| crystal | symmetry | method | maximum thickness-shear-mode (TSM) coupling coefficient k² [%] | largest effective e_31 of a substrate-clamped film [C m⁻²] | (e_31,f²/ε)_max [GPa] |
|---|---|---|---|---|---|
| orthorhombic gallium ferrite | - | r²SCAN+U and HSE06 | 1.5 | 0.72 | 3.5 |
| hexagonal ordered Ba0.5Sr0.5As | #189 | r²SCAN+rVV10 and r²SCAN | 1.9 | 0.26 | 0.74 |
| orthorhombic lithium chromate(V) | #19 | r²SCAN+U and HSE06 | 0.2 | 0.09 | 0.1 |
| cubic Ag1 S8 Sc5 | #216 | DFT (r2SCAN) | 0.2 | 0.09 | 0.07 |
| orthorhombic Be1 Se2 Zn1 | #33 | DFT (r2SCAN) | 0.0 | 0.05 | 0 |
| SrZrSi2O7 | C2 | DFT (r2SCAN) | 5.9 | 1.09 | 9.3 |
| monoclinic As2 O6 Ti1 Zn1 | #8 | DFT (r2SCAN) | 35.6 | 1.53 | 14.9 |
| hexagonal O1 Sr1 Te1 Zn1 | #186 | DFT (r2SCAN) | 5.3 | 0.36 | 1.3 |
| monoclinic K1 Pr1 S4 Si1 | #4 | r²SCAN+rVV10 and r²SCAN | 3.6 | 0.30 | 1.1 |
| rhombohedral Bi1 La1 O3 | #161 | DFT (r2SCAN) | 53.8 | 3.03 | 30.7 |
| monoclinic Fe1 La1 O6 Sn1 Sr1 | #7 | r²SCAN+U and HSE06 | 0.3 | 0.32 | 0.52 |
| AgZnGaSe3 | Cm | r²SCAN+rVV10 and r²SCAN | 0.9 | 0.17 | 0.3 |
| tetragonal ordered Cd0.5Zn0.5S | #115 | DFT (r2SCAN) | 2.4 | 0.27 | 0.89 |
| orthorhombic Al2 In1 N3 | #36 | DFT (r2SCAN) | 6.7 | 1.09 | 11.5 |
| Cu2GaAlTe4 | I-42m | r²SCAN+rVV10 and r²SCAN | 0.1 | 0.08 | 0.1 |
| orthorhombic Cl1 Mg2 O4 P1 | #33 | DFT (r2SCAN) | 9.0 | 0.67 | 6.5 |
| Be2SnSiP4 | I-4 | DFT (r2SCAN) | 0.1 | 0.10 | 0.1 |
| orthorhombic titanium oxyfluoride | #20 | r²SCAN+rVV10 and r²SCAN | 3.5 | 0.65 | 6.0 |
| cubic Ge1 O5 Sr3 | #215 | DFT (r2SCAN) | 10.7 | 0.74 | 5.8 |
| orthorhombic Eu1 Hg1 S4 Sn1 | #40 | PBEsol+U | 1.4 | 0.34 | 0.92 |
| monoclinic Na3P3O6N3H3·H2O | #5 | DFT (r2SCAN) | 1.1 | 0.11 | 0.24 |
| trigonal In1 O6 Te1 Y1 | #149 | DFT (r2SCAN) | 0.7 | 0.38 | 1.4 |
| orthorhombic B1 Cu1 Se2 | #33 | DFT (r2SCAN) | 0.2 | 0.15 | 0.26 |
| 4H-tin diselenide | #186 | r²SCAN+rVV10 and r²SCAN | 0.4 | 0.08 | 0.05 |
| trigonal Ca1 O6 Pd1 Se1 | #149 | DFT (r2SCAN) | 0.9 | 0.40 | 1.5 |
| tetragonal Be1 Cd1 P4 Sn2 | #82 | DFT (r2SCAN) | 0.0 | 0.03 | 0 |
| SrVMoO6 | P1 | r²SCAN+U and HSE06 | 3.2 | 0.72 | 2.5 |
| tetragonal ordered CdTe0.5Se0.5 | #115 | r²SCAN+rVV10 and r²SCAN | 1.1 | 0.16 | 0.3 |
| cubic ordered Cd0.25Zn0.75Se | #215 | DFT (r2SCAN) | 0.1 | 0.06 | 0 |
| monoclinic P1 Sb1 Sn1 Zn1 | #9 | r²SCAN+rVV10 and r²SCAN | 0.1 | 0.11 | 0.1 |
| triclinic B2 O5 Sn2 | #1 | DFT (r2SCAN) | 2.6 | 0.42 | 1.6 |
| Zn3BeS4 | R3m | DFT (r2SCAN) | 0.1 | 0.09 | 0.11 |